First-principles data

- the aqueous cleavage of the Sn-O bond of Sn(OH)3-OSn(OH)2CH3 (a cluster model of a tin-oxo resist) by HCl, 3 further explicit waters, etchant at 1 mol/L, its parts already together, a path on which the metal first binds the new group: ωB97M-V/SMD//B3LYP-D4 (remark: this method missed its lab check; includes the metal's uptake of water; the metal may hold too few waters; forms with a further bridge, which can be much lower, were left out) electronic energy of the reactant complex relative to the separated reactants -133.5 kJ/mol, electronic energy of the first transition state relative to the separated reactants (Sn-Cl forms) -118.4 kJ/mol, electronic energy of the intermediate relative to the separated reactants (with the bond whole and a new group other than water on the metal) -170.4 kJ/mol, electronic energy of the second transition state relative to the separated reactants (Sn-O breaks) -136.7 kJ/mol, electronic energy of the product complex relative to the separated reactants -152.4 kJ/mol
- gas-phase reaction Ba(dmamp)2 → Ba(dmamp) + dmamp, dmamp: 1-dimethylamino-2-methyl-2-propoxo: PBE0-D3(BJ) Ba-O distance to the leaving ligand in the reactant 2.335 Å, Ba-N distance to the leaving ligand in the reactant 2.867 Å, total Wiberg-Mayer bond order to the leaving ligand 0.37, Bader charge on the leaving ligand in the reactant -0.78 e, electronic dissociation energy to unrelaxed fragments 452 kJ/mol
- amorphous Ga-Zn oxide (Ga:Zn = 1:5), Zn atom (bonded to 4 O; 3.98 Å from the defect) at an O vacancy (charge +2; the missing O was bonded to 4 Zn; nearest metals Zn at 2.3 Å, Zn at 2.7 Å, Zn at 2.8 Å, Zn at 3.4 Å and Zn at 3.7 Å): LAK on r2SCAN geometries (remark: such values missed their lab check; a learned potential made the glass) quadrupole coupling C_Q of ⁶⁷Zn 29.0 MHz
- polar orthorhombic ZrO2 with C substituting for 3.12% of the cations, unstressed, disorder represented by a single Zr31CO64 quasirandom cell: r2SCAN+rVV10 (remark: not checked against measurements) Hill bulk modulus 204 GPa, Hill shear modulus 101 GPa
- isolated neutral C–Tc atom pair, lowest potential curve found, separated-atom asymptote set to zero: scalar-relativistic CCSD(T) (remark: not checked against measurements) interaction energy (0.15 Å apart) 8535.2 eV, interaction energy (0.2 Å apart) 5023.8 eV, interaction energy (0.25 Å apart) 3221.7 eV, interaction energy (0.3 Å apart) 2123.5 eV, interaction energy (0.35 Å apart) 1442.9 eV, interaction energy (0.4 Å apart) 1011.9 eV
- a-Ta2O5 (4.7 OH/nm²), reaction O-H* + Mo(NtBu)2(NMe2)2 → O-Mo(NtBu)2(NMe2)* + HNMe2 (Mo(NtBu)2(NMe2)2 = bis(tert-butylimido)bis(dimethylamido)molybdenum), at a gas pressure of 10 Pa, in a 1.27 nm² simulation cell: transition-state theory on ωB97M-V//r2SCAN+rVV10 (remark: r2SCAN+rVV10 missed its lab check on sticking probabilities; a lower, reacted state exists; an upper limit; crowded by its periodic images; no saddle was found; one patch of a glass that a learned potential made; the slab has a lower form) log10 of the net rate per site in s⁻¹, ignoring competing reactions (150 °C) 4.2, log10 of the net rate per site in s⁻¹, ignoring competing reactions (250 °C) 4.1, log10 of the net rate per site in s⁻¹, ignoring competing reactions (350 °C) 4.1, log10 of the net rate per site in s⁻¹, ignoring competing reactions (450 °C) 4.0
- the reactant complex of the gas-phase ligand exchange Rh(C2H4)2(acac) + Al(CH3)3 → Rh(C2H4)2(CH3) + Al(acac)(CH3)2, singlet; acac: acetylacetonate: PW6B95-D3(BJ)//ωB97X-D3(BJ) (remark: not checked against measurements) enthalpy at 298 K relative to the separated reactants -65.7 kJ/mol
- GaN(0001) with an overlayer of Al2SiO5, O atom (bonded to 3 Al at 1.76 to 1.95 Å; 2.7 Å into the amorphous Al2SiO5 from the interface at the Ga face (0001) of GaN) in a stack: HSE06 ΔSCF (remark: atoms' shifts narrowly missed their lab check; one small model of the interface) core-level O 1s binding-energy shift (relative to the mean line inside the amorphous Al2SiO5) -1.13 eV
- chlorine incorporated in place of oxygen in an amorphous In-Zn-O network (In-to-Zn ratio of 5 to 1), at E_F = E_CBM, against ½Cl2 and ½O2: HSE06 (relaxed in HSE06) (remark: a learned potential made the glass; not checked against measurements; some sites trap no further electrons) standard deviation over sites of the formation energy (charge +1) 0.24 eV
- bixbyite In2O3 (Ia-3), Zn incorporated on the In sublattice adjacent to a H interstitial defect (Zn_In–H_i), charge 0, on the In site with 6 O at 2.13 to 2.23 Å, atom: Zn with 6 O at 2.06 to 2.38 Å, part of the defect: PBEsol ΔSCF on r2SCAN geometries (remark: such values missed their lab check, which had only other elements) core-level Zn 2p binding-energy shift (relative to Zn on In's site at charge -1) 0.69 eV
- bare TiN(100) substrate compared with an amorphous Si3N4 substrate exposing 4.3 NH2 and 4.3 NH sites per nm², initial uptake of bis(ethylcyclopentadienyl)ruthenium after the inhibitor butanal (100 Pa; a full layer wherever it stays), precursor supplied at 10 Pa: transition-state theory on rev-vdW-DF2//r2SCAN+rVV10 (no better than guessing on published processes) (remark: this method missed its lab check on sticking probabilities; first steps on ideal surfaces, not a film's selectivity; one patch of a glass that a learned potential made; the slab has a lower form; this approach missed its lab check on selectivity; uptake on Si3N4 is rough; uptake on TiN(100) is rough) log10 of the uptake rate on TiN(100) over that on Si3N4 (150 °C) -11.7, log10 of the uptake rate on TiN(100) over that on Si3N4 (250 °C) -9.4, log10 of the uptake rate on TiN(100) over that on Si3N4 (350 °C) -7.8
- a-InGaZnO4 cooled at a rate of 270 × 10¹² K/s, O atom (bonded to 1 In and 3 Zn; 2.47 Å from the defect) at interstitial H (charge -1; as H on metal; nearest metals Ga at 1.7 Å, Zn at 1.8 Å, Zn at 2.6 Å, In at 3.0 Å and Ga at 3.1 Å): DFT (r2SCAN) (remark: not checked against measurements; a learned potential made the glass; usually not the lowest form at this charge; without the cell's charged background, about 0.2 eV higher per unit of positive charge; with the core hole its sign may differ) initial-state O 1s binding-energy shift (relative to its element's mean in the defect-free film) -0.20 eV, initial-state O 1s binding-energy shift (relative to the same atom without the defect) -0.24 eV
- the gas-phase reaction La(NHMe)3 → LaH(NHMe)2 + HN=CH2: transition-state theory on r2SCAN-D4//PBE0-D3(BJ) (remark: not checked against measurements; the saddle lies below the separated products) log10 of the high-pressure rate constant in s⁻¹ (200 °C) -4.7, log10 of the high-pressure rate constant in s⁻¹ (300 °C) -0.6, log10 of the high-pressure rate constant in s⁻¹ (400 °C) 2.2
- Mo(110), with half a layer of O in threefold hollows (2×1), C atom (bonded to 3 H and C; C-C 1.53 Å) of intact adsorbed GaEt3, coverage 0.89 per nm²: r2SCAN+rVV10 (remark: at best metastable, as a reacted form is lower) shortest bond length C-H 1.09 Å, longest bond length C-H 1.10 Å, height above the adsorbate-free surface's top heavy atom 2.8 Å
- Si dangling bond backed by three Si atoms near the interface of SiO2 on Si0.75Ge0.25(001) under strain to Si, 0.8 Å into the Si0.75Ge0.25 from interface 2, total charge 0, reaction: Si• + H2O → Si-OH + H: hybrid DFT (HSE06) (remark: one path at one site in one model; the bonds that change differ from those named; the released atom ends up bonded, not free; the reactants have a lower arrangement; not checked against measurements) energy of the initial state relative to the neutral dangling bond alone and H2O in the gas 0.07 eV
- wurtzite-type AlN with magnesium substituted on 33.3% and tantalum on 16.7% of the cation sites, zero stress, one Al24Mg16Ta8N48 SQS supercell, coherent switching path through the planar layered-hexagonal structure: DFT (r2SCAN) (remark: not checked against measurements) switching barrier 26.1 meV per formula unit, energy of the reversed state relative to the start, with the dopants left in place -15.4 meV per formula unit, spontaneous polarization (half the charge switched along c) 112.1 μC/cm²
- F-modified Si(100) (8.5 F atoms/nm² added to the clean p(2×2) buckled-dimer surface), recoil ejection of F from the surface, outermost F atom with 1 F-Si bond to the surface, recoil along the outward surface normal, 1.18 nm² cell, 0 K: HSE06 on r2SCAN geometries (remark: the same calculation in r2SCAN missed its lab check on differences between elements' cohesive energies) frozen-atom removal energy (to take neutral F far away with every atom frozen) 5.60 eV
- interstitial hydrogen near the interface between amorphous HfO2 and the underlying amorphous InGaZnO4, 0.3 Å inside a-HfO2 from interface 1, coordinated by 1 O (q = +1) or by 1 In and 1 Zn (q = -1): DFT (r2SCAN) (remark: one site in one model; one charge is only metastable; the same calculation in HSE06 missed its lab check) transition level above valence band of amorphous InGaZnO4 (+1/0) 5.10 eV
- conversion of aqueous [Ru(H2O)6]²⁺ to [Ru(C3H4N2)(OH)(H2O)4]⁺ by uptake of C3H3N2⁻ and loss of H2O, ligand, in any protonation state: imidazole: ωB97M-V/C-PCM//B3LYP-D4 with no outer waters (remark: the same calculation in ωB97M-V/SMD missed its lab check) log10 of the binding constant at 25 °C 19.1
- tetragonal (P42/nmc) Hf0.5Zr0.5O2 co-doped with Y on 3.12% and Gd on 3.12% of the cation sites, with compensating vacancies on 1.56% of the O sites, unstressed, disorder represented by a single Hf15Zr15YGdO63 quasirandom cell: DFT-PBEsol (remark: the same calculation in r2SCAN+rVV10 missed its lab check) mean static permittivity (at fixed strain) 49.6, lowest principal static permittivity (at fixed strain) 22.3, middle principal static permittivity (at fixed strain) 57.4, highest principal static permittivity (at fixed strain) 69.0
- Cd-doped wurtzite ZnO with Cd on 4.17% of cation sites, no applied stress, one quasirandom Zn46Cd2O48 supercell, lowest-energy route found for polarity inversion of 48 f.u., path unconstrained: DFT-PBEsol (remark: not checked against measurements) switching barrier 56.7 meV per formula unit
- layer of atomically adsorbed hydrogen on the (131) face of C54 TiSi2 terminated by Si and Ti (indexed with a < b < c), slab area 1.11 × 10⁻¹⁴ cm² per cell: r2SCAN+rVV10//rev-vdW-DF2 (remark: not checked against measurements; the surface itself rearranges) mean formation energy per adsorbate (21.7 per nm², against H2(g)) -0.14 eV, mean formation energy per adsorbate (23.5 per nm², against H2(g)) -0.09 eV
- a shorted capacitor of tetragonal (P4mm) PbZr0.5Ti0.5O3 (001) between MoO2-ended SrMoO3(001) electrodes, 17 cation planes thick, ending in PbO, ordered alloy, cubic perovskite SrMoO3 strained to fit the film, abrupt single-domain model, planes counted from the interface that the polarization points away from: r2SCAN+rVV10 (remark: not checked against measurements) out-of-plane polar cation-anion offset in cation plane 7 0.43 Å, out-of-plane polar cation-anion offset in cation plane 8 0.32 Å, out-of-plane polar cation-anion offset in cation plane 9 0.43 Å, out-of-plane polar cation-anion offset in cation plane 10 0.32 Å, out-of-plane polar cation-anion offset in cation plane 11 0.43 Å, out-of-plane polar cation-anion offset in cation plane 12 0.32 Å
- amorphous In-Ga-O with In:Ga = 1:1, Ga atom (bonded to 4 O; 3.34 Å from the defect) at interstitial H (charge -1; as a hydroxyl; nearest metals In at 2.6 Å, In at 2.7 Å, Ga at 2.8 Å, In at 2.8 Å and In at 3.0 Å): LAK on r2SCAN geometries (remark: such values missed their lab check; a learned potential made the glass; the structure isn't a minimum in HSE06; metals trap two of the electrons, and in HSE06 such forms are almost never as stable as charge +1; includes a lasting rearrangement of the glass; the sign means little, as η is near 1) quadrupole coupling C_Q of ⁷¹Ga -15.5 MHz